Calculated properties

crystal & case & functional & remark & result \\
\hline
TaCp adsorbed on Si-terminated TaSi2(10-12) & - & rev-vdW-DF2 & - & net atoms-in-molecules (AIM) charge of the adsorbate 0.73 e; work function change upon adsorption at one adsorbate per 1.53 nm² -0.63 eV; ω$_{max}$ of the adsorbate (harmonic) 3159 cm^-1 \\
a-InGaZnO$_4$ (low density, 5.24 g/cc) & O atom (bonded to 1 Ga and 3 Zn; 3.52 Å from the defect) at an O vacancy holding one H (charge -1; as H on metal; the missing O was bonded to 1 In and 2 Zn; nearest metals In at 1.7 Å, Zn at 1.8 Å, Zn at 1.9 Å, Zn at 2.5 Å and Zn at 3.2 Å) & r2SCAN & not checked against measurements; a learned potential made the glass; metals trap two of the electrons, and in HSE06 such forms are almost never as stable as charge +1; without the cell's charged background, about 0.2 eV higher per unit of positive charge; with the core hole its sign may differ & O 1s binding energy shift in the initial-state approximation, relative to the O mean in the pristine film -0.18 eV; O 1s binding energy shift without final-state effects, relative to the same atom in the absence of the defect -0.10 eV \\